First-principles data

We ran rev-vdW-DF2 on Ru(0001) with adsorbed CF₃ and found that its shortest adsorbate-to-substrate C–Ru bond distance is 2.10 Å and its longest F-C bond length in the adsorbate is 1.46 Å.